crystal  system  method  remark  result
AlP (F-43m) at 6.25% Se occupancy of the P site (1.5×10²¹ Se atoms per cm³)  periodically doped with neutral impurities, r2SCAN cell parameters from before doping  DFT-r2SCAN  not checked against measurements  spin-orbit correction to the Fermi energy measured from the conduction band minimum of the undoped host with rigid bands at the same electron density 0.000 eV
GaSb (F-43m) with Ca on 3.12% of the Ga sites (5.5×10²⁰ cm⁻³)  periodic array of neutral dopants, at the undoped r2SCAN+rVV10 lattice, site symmetry 3m  DFT-r2SCAN  not checked against measurements; another form is close in energy, and other methods may prefer it  change in Fermi level penetration into the valence band caused by the spin–orbit interaction (undoped host, rigid-band model, matched hole concentration) 0.173 eV
InAs (space group F-43m) doped with 5.6×10²⁰ cm⁻³ Mn occupying 3.12% of the In sublattice  periodic doping with neutral atoms, cell held at the pristine r2SCAN+rVV10 size and shape  DFT-r2SCAN  not checked against measurements  change in Fermi level penetration into the valence band caused by the spin–orbit interaction (undoped host, rigid-band model, matched hole concentration) 0.095 eV
CdTe (F-43m) with Br on 1.56% of the Te sites (2.3×10²⁰ cm⁻³)  periodic array of neutral dopants, at the undoped r2SCAN+rVV10 lattice  DFT-r2SCAN  not checked against measurements  spin-orbit correction to the Fermi energy measured from the conduction band minimum of the undoped host with rigid bands at the same electron density 0.012 eV
AlAs (F-43m) at 6.25% Se occupancy of the As site (1.4×10²¹ Se atoms per cm³)  periodically doped with neutral impurities, r2SCAN cell parameters from before doping  DFT-r2SCAN  not checked against measurements  spin-orbit correction to the Fermi energy measured from the conduction band minimum of the undoped host with rigid bands at the same electron density 0.000 eV
BAs (space group F-43m) doped with 5.7×10²⁰ cm⁻³ S occupying 1.56% of the As sublattice  periodically doped with neutral impurities, r2SCAN cell parameters from before doping  DFT-r2SCAN  not checked against measurements  spin-orbit correction to the Fermi energy measured from the conduction band minimum of the undoped host with rigid bands at the same electron density -0.001 eV
BP (F-43m) at 6.25% Sn occupancy of the B site (2.7×10²¹ Sn atoms per cm³)  periodically doped with neutral impurities, r2SCAN cell parameters from before doping  DFT-r2SCAN  not checked against measurements  spin-orbit correction to the Fermi energy measured from the conduction band minimum of the undoped host with rigid bands at the same electron density 0.000 eV
ZnSe (F-43m) with I on 6.25% of the Se sites (1.4×10²¹ cm⁻³)  periodic array of neutral dopants, at the undoped r2SCAN lattice  DFT-r2SCAN  not checked against measurements  spin-orbit correction to the Fermi energy measured from the conduction band minimum of the undoped host with rigid bands at the same electron density 0.000 eV
H-doped ZnO (P63mc, 1.39% of O sites substituted, 5.9×10²⁰ cm⁻³)  periodically doped with neutral impurities, r2SCAN cell parameters from before doping  DFT-r2SCAN  not checked against measurements  spin-orbit correction to the Fermi energy measured from the conduction band minimum of the undoped host with rigid bands at the same electron density 0.000 eV
ZnO:Ti (P63mc, [Ti] = 2.6×10²¹ cm⁻³, 6.25% of Zn sites)  periodic array of neutral dopants, at the undoped r2SCAN lattice, site symmetry m  DFT-r2SCAN  not checked against measurements; another form is close in energy, and other methods may prefer it  spin-orbit correction to the Fermi energy measured from the conduction band minimum of the undoped host with rigid bands at the same electron density 0.000 eV
Zn2SnO4 (P4122) with Mo at 1.5×10²¹ cm⁻³ on 6.25% of Zn sites  neutral dopants in a periodic cell, adjacent to 6 O, pure-host r2SCAN lattice  DFT-r2SCAN  not checked against measurements  spin-orbit correction to the Fermi energy measured from the conduction band minimum of the undoped host with rigid bands at the same electron density 0.000 eV